Calculated properties

Task: estimate the TPSS result for Sn8AuPd (C222).
Answer: calculated band gap 0.00 eV

Task: estimate the SevenNet-l3i5 (machine-learned potential) result for ordered Mg0.25Zn0.75F2 (Immm).
Answer: bulk modulus 96 GPa

Task: estimate the PBE+D3(BJ) result for a sheet of MoSTe (R3m) (number of layers: 1).
Answer: cleavage energy 0.69 J/m²

Task: estimate the DFT (r2SCAN) result for the L21 AlMn2V(110) surface (d_slab = 8.1 Å) (remark: doubtful).
Answer: density of states within about 0.2 eV of the Fermi level 0.499 states/eV per atom, spin polarisation near the Fermi level 3.22 % and largest spin moment on one atom 3.717 μB

Task: estimate the PET-MAD-S 1.6 (machine-learned potential) result for the (11-20) surface of InBP2 (R3m) (3.7 Å film).
Answer: surface energy 0.24 J/m²

Task: estimate the DFT (PBEsol) result for CdZn2F2Br4 (I4/mmm).
Answer: density 4.543 g/cm³, mean distance to the nearest neighbour 2.325 Å, lattice constant a 7.540 Å, lattice constant c 7.725 Å, mean distance from Cd to its 2 nearest neighbours 2.639 Å and mean distance from Zn to its 2 nearest neighbours 1.931 Å

Task: estimate the DFT (PBEsol) result for the ordered Ge0.5Si0.5O2(110) surface (I41md) (d_slab = 4.3 Å).
Answer: ionization potential 8.69 eV

Q: What does r2SCAN+SOC give for La2B3C (Amm2) (remark: doubtful: it includes the strain energy of another functional's geometry)?
A: The energy of formation is 0.17 eV per atom.